Relaxed structures from a DFT study of aniline adsorbed on AlN(0001), with three F for every four top Al atoms

They can include metastable forms and reference structures, such as a clean host or a free molecule. Learned potentials proposed many of the starting structures, and made any amorphous part.

A slab (Al48C6F9H16N49), relaxed in r2SCAN+rVV10 with the first 57 atoms held:
128
Lattice="10.7517 0 0 -5.3759 9.3113 0 0 0 32" pbc="T T F"
H 1.787 0.009 5
H -0.885 1.552 5
H 1.787 3.095 5
H 7.163 3.113 5
H 4.49 4.655 5
H 1.787 6.216 5
H 7.163 6.198 5
H -0.885 7.759 5
H 1.787 9.302 5
N 7.169 0.002 6.022
N 4.48 1.552 6.022
N 9.854 1.552 6.023
N 1.793 3.105 6.023
N 7.169 3.102 6.022
N -0.896 4.656 6.022
N 4.478 4.656 6.023
N -3.583 6.209 6.022
N 1.793 6.206 6.023
N -0.898 7.759 6.023
N 4.48 7.759 6.022
N -3.583 9.309 6.023
Al 3.621 0.064 6.586
Al 0.896 1.552 6.617
Al 6.199 1.552 6.586
Al 3.621 3.04 6.586
Al -1.755 3.167 6.586
Al 0.823 4.655 6.586
Al 6.272 4.656 6.617
Al -1.755 6.144 6.586
Al 3.621 6.271 6.586
Al 0.896 7.759 6.617
Al 6.199 7.759 6.586
Al 3.621 9.248 6.586
N 3.584 0 8.481
N 8.96 0 8.481
N 0.896 1.552 8.481
N 6.272 1.552 8.481
N -1.792 3.104 8.481
N 3.584 3.104 8.481
N 0.896 4.656 8.481
N 6.272 4.656 8.481
N -1.792 6.207 8.481
N 3.584 6.207 8.481
N -4.48 7.759 8.481
N 0.896 7.759 8.481
Al 1.792 0 9.069
Al 7.168 0 9.069
Al -0.896 1.552 9.069
Al 4.48 1.552 9.069
Al 1.792 3.104 9.069
Al 7.168 3.104 9.069
Al -0.896 4.656 9.069
Al 4.48 4.656 9.069
Al -3.584 6.207 9.069
Al 1.792 6.207 9.069
Al -0.896 7.759 9.069
Al 4.48 7.759 9.069
N -0.895 1.553 10.946
N 1.795 3.107 10.939
N 1.79 6.215 10.949
N -0.887 7.749 10.948
N 4.467 7.756 10.938
N 1.798 0.002 10.96
N 7.158 0.007 10.955
N 4.487 1.552 10.956
N 7.165 3.109 10.957
N -0.897 4.651 10.951
N 4.487 4.658 10.957
N 7.167 6.197 10.951
Al 0.893 1.572 11.533
Al 6.25 7.743 11.519
Al -1.761 9.303 11.544
Al 6.275 1.563 11.597
Al 3.587 3.107 11.573
Al 8.956 3.102 11.566
Al 0.9 4.661 11.559
Al 6.271 4.651 11.596
Al -1.789 6.202 11.572
Al 3.576 6.206 11.584
Al 0.902 7.763 11.592
Al 3.575 9.307 11.565
N 8.953 0.001 13.428
N 0.915 1.549 13.417
N 3.579 3.103 13.441
N 0.896 4.648 13.428
N 6.25 7.768 13.391
N -1.781 9.287 13.441
N 6.269 1.591 13.497
N 8.966 3.089 13.456
N 6.281 4.661 13.493
N -1.79 6.186 13.454
N 3.574 6.212 13.461
N 0.898 7.774 13.467
Al -3.581 9.297 13.748
Al 9.874 1.514 14.03
Al -0.879 4.642 14.011
Al -3.592 6.242 14.049
Al 7.173 0.01 14.093
Al 4.46 1.56 14.082
Al 1.806 3.112 14.064
Al 7.189 3.127 14.087
Al 4.46 4.661 14.09
Al 1.784 6.208 14.088
Al -0.883 7.735 14.105
Al 4.462 7.766 14.082
F 7.209 0.188 15.745
F 4.294 1.444 15.731
F -0.74 1.573 15.696
F 1.627 3.073 15.722
F 4.434 4.594 15.742
F 1.564 6.098 15.736
F -3.644 6.524 15.68
F 4.537 7.858 15.727
F -0.944 7.606 15.761
H 8.175 2.254 15.99
N -0.843 4.426 15.976
H -0.236 3.608 16.151
C 7.741 3.207 16.309
H -0.334 5.229 16.362
C -2.122 4.271 16.644
H 5.887 2.248 16.83
C 6.523 3.106 17.012
C -2.478 5.195 17.598
H -1.817 6.026 17.815
C 6.155 4.069 17.936
C 7.037 5.095 18.234
H 5.193 4.008 18.424
H 6.765 5.846 18.964

A slab (Al48F9H9N48), relaxed in r2SCAN+rVV10 with the first 57 atoms held:
114
Lattice="10.7517 0 0 -5.3759 9.3113 0 0 0 28" pbc="T T F"
H 1.787 0.009 5
H -0.885 1.552 5
H 1.787 3.095 5
H 7.163 3.113 5
H 4.49 4.655 5
H 1.787 6.216 5
H 7.163 6.198 5
H -0.885 7.759 5
H 1.787 9.302 5
N 7.169 0.002 6.022
N 4.48 1.552 6.022
N 9.854 1.552 6.023
N 1.793 3.105 6.023
N 7.169 3.102 6.022
N -0.896 4.656 6.022
N 4.478 4.656 6.023
N -3.583 6.209 6.022
N 1.793 6.206 6.023
N -0.898 7.759 6.023
N 4.48 7.759 6.022
N -3.583 9.309 6.023
Al 3.621 0.064 6.586
Al 0.896 1.552 6.617
Al 6.199 1.552 6.586
Al 3.621 3.04 6.586
Al -1.755 3.167 6.586
Al 0.823 4.655 6.586
Al 6.272 4.656 6.617
Al -1.755 6.144 6.586
Al 3.621 6.271 6.586
Al 0.896 7.759 6.617
Al 6.199 7.759 6.586
Al 3.621 9.248 6.586
N 3.584 0 8.481
N 8.96 0 8.481
N 0.896 1.552 8.481
N 6.272 1.552 8.481
N -1.792 3.104 8.481
N 3.584 3.104 8.481
N 0.896 4.656 8.481
N 6.272 4.656 8.481
N -1.792 6.207 8.481
N 3.584 6.207 8.481
N -4.48 7.759 8.481
N 0.896 7.759 8.481
Al 1.792 0 9.069
Al 7.168 0 9.069
Al -0.896 1.552 9.069
Al 4.48 1.552 9.069
Al 1.792 3.104 9.069
Al 7.168 3.104 9.069
Al -0.896 4.656 9.069
Al 4.48 4.656 9.069
Al -3.584 6.207 9.069
Al 1.792 6.207 9.069
Al -0.896 7.759 9.069
Al 4.48 7.759 9.069
N 1.784 0.004 10.947
N 7.169 0.002 10.947
N -0.89 1.546 10.947
N 4.482 1.558 10.947
N 1.793 3.096 10.947
N 7.16 3.106 10.947
N 4.487 4.65 10.947
N 7.161 6.205 10.947
N 4.484 7.765 10.948
N -0.899 4.65 10.962
N 1.796 6.21 10.96
N -0.896 7.765 10.96
Al 3.566 0.032 11.548
Al 8.941 3.072 11.548
Al 0.907 4.636 11.523
Al -1.815 6.208 11.523
Al 3.621 6.207 11.548
Al 0.907 7.779 11.531
Al 8.963 0 11.595
Al 0.895 1.549 11.601
Al 6.27 1.555 11.594
Al 3.587 3.103 11.594
Al 6.27 4.653 11.601
Al -4.482 7.762 11.594
N 3.58 0.005 13.426
N 8.957 3.098 13.426
N 0.888 4.669 13.433
N -1.777 6.208 13.433
N 3.59 6.207 13.426
N 0.888 7.745 13.44
N 8.952 0.005 13.463
N 6.28 1.548 13.462
N 0.904 1.556 13.468
N 3.576 3.1 13.462
N 6.271 4.665 13.468
N 6.272 7.75 13.462
Al -0.911 4.63 13.794
Al 1.821 6.207 13.8
Al -0.912 7.785 13.8
Al 7.182 0.024 14.138
Al -0.887 1.544 14.116
Al 4.49 1.56 14.112
Al 1.806 3.082 14.137
Al 7.156 3.108 14.116
Al 4.481 4.643 14.116
Al 7.142 6.208 14.137
Al 4.482 7.772 14.112
Al -3.595 9.306 14.116
F 4.456 1.441 15.745
F -0.919 1.662 15.749
F 7.275 3.137 15.749
F 1.596 3.445 15.732
F 4.386 4.728 15.749
F -3.19 6.207 15.732
F 4.396 7.683 15.746
F 1.6 8.98 15.734
F -3.473 9.266 15.749
